Computed values

cubic RhHf in Pm-3m; PBEsol; density of states N(E) averaged over approximately E_F ± 0.2 eV 0.893 states/eV per atom; mean Fermi velocity ⟨v_F⟩ 5.663 10⁵ m/s
C16 Zr2Ni in I4/mcm, under uniaxial strain of +0.75% in the [110] direction; LAK; density of states N(E) averaged over approximately E_F ± 0.2 eV 0.879 states/eV per atom
tetragonal Cs2GeCl5Br in I4mm, +1.6% [110] uniaxial strain, lateral dimensions fixed; PBEsol; min. optical phonon freq. at Γ (imag. as negative) 42.46 cm⁻¹
monoclinic tellurium dioxide in C2, P = 3 GPa; PBEsol (remark: doubtful); shortest O nearest-neighbour distance 1.926 Å
triclinic BeAg2SnTeSe3 in P1; MACE-MPA-0 (machine-learned potential); E_form -0.34 eV atom⁻¹
Mg3HgTe4 in P-43m, +1.5% uniaxial strain along [001]; r²SCAN+D3(BJ); volume 33.6 Å³/atom
hexagonal Ti2AgCuGa2 in P-6m2, P = 12 GPa; PET-OMAD-S (machine-learned potential) (remark: without LO-TO splitting); ω_max(Γ) 302 cm⁻¹
wurtzite magnesium telluride in P63mc, [11-20]–[0001] shear strain: +1.5%; PBEsol (remark: without LO-TO splitting); ω_max(Γ) 261 cm⁻¹
Mg3Zn4S5Se2 in R3m; PBEsol; elastic Debye temperature θ_D 300.7 K
rhombohedral ordered PbS0.25Se0.5Te0.25 in R3m; PBEsol; volume 28.8 Å³/atom
cubic strontium ferrate(IV); LDA; density of states N(E) averaged over approximately E_F ± 0.4 eV 0.251 states/eV per atom; spin polarisation near the Fermi level -34.28 %; largest on-site spin moment 2.530 μB [observed: ordered moment 2.7 μB (cubic perovskite, for Fe, spiral order, near-stoichiometric oxygen)]
Mg4Pt3AuGa2 in C2, +2% biaxial strain in the (001) plane; PET-OMAD-S (machine-learned potential); strain energy 6.034 meV per atom; average of the two in-plane principal stresses (tension taken as positive) 2.731 GPa